Calculated properties

Within GGA-PBEsol, lattice diffusion of Ge in Ir (remark: the same calculation in r2SCAN missed its lab check) is found to have an energy difference between substitutional Ge and the most stable state of Ge there of 0.00 eV and a relative energy of the substitutional Ge–vacancy pair on Ir sites, referenced to the most stable Ge state there of 1.55 eV.